Simulation summary

Crystal; Space group; System; Functional; Result
PTa; P-6m2; -; PET-OMat-S (machine-learned potential); "Hill shear modulus 126.6 GPa; aggregate Young's modulus Y (VRH) 313.0 GPa; relative total energy (I41md phase taken as zero) 3.73 meV/atom; Poisson's ratio νH in the Hill approximation 0.236; longitudinal wave speed cL in a polycrystal 5.760 km s⁻¹; polycrystalline shear wave velocity 3.387 km s⁻¹"
Pt3ReSi4Y2; P-4m2; -; PBEsol; "average DOS within approximately ±0.2 eV of the Fermi level 0.371 states/eV per atom; Hill shear modulus 69.21 GPa; aggregate Young's modulus Y (VRH) 183.7 GPa; elastic constant C11 276.4 GPa; elastic constant C12 118.2 GPa; elastic constant C13 136.4 GPa"
Al5As5InSb; Cm; [010] axis strained uniaxially by -0.8%; PBEsol; computed minimum vertical band gap 0.881 eV
PbNiO3; Pm-3m; -; HSE06; average DOS within approximately ±0.2 eV of the Fermi level 0.506 states/eV per atom
GaSF; P3m1; at 1 GPa; AK13; hole conductivity effective mass (directional harmonic mean) 2.328 m_e
C5H6N2O4; P-1; at 6 GPa; LDA; computed minimum vertical band gap 2.947 eV
Pb5S5SeSn; Pm; [100] axis strained uniaxially by +1%; r2SCAN; volume per atom 27.0 Å^3/atom
BiCl6Na; R-3m; -; HSEsol; computed VBM–CBM gap 1.68 eV
InScZnO4; R3m; -; HSE06; computed minimum vertical band gap 3.446 eV
Ta2Hf3CrN6; C2/m; -; BEEF-vdW; volume per atom 11.2 Å^3/atom
ordered ZrPtSn0.25Ge0.25Si0.5; Pm; -; r2SCAN; volume per atom 19.8 Å^3/atom
ordered Ba0.5Ca0.5N2; C2; -; OFR2; computed VBM–CBM gap 0.00 eV
AgCu5; R32; -; r2SCAN; volume per atom 12.5 Å^3/atom
As2In4Sr; C2/m; at the lattice parameters of BaIn4As2; PBEsol; computed VBM–CBM gap 0.00 eV
ordered LiGaS1.5Te0.5; C2; -; DD-RSH-CAM; computed minimum vertical band gap 3.957 eV
ZrNiGa; P63/mmc; -; PBEsol; "elastic constant C33 132.3 GPa; elastic constant C44 66.08 GPa; Poisson's ratio νH in the Hill approximation 0.336; longitudinal wave speed cL in a polycrystal 5.166 km s⁻¹; polycrystalline shear wave velocity 2.569 km s⁻¹; Debye temperature from elastic constants 344.6 K"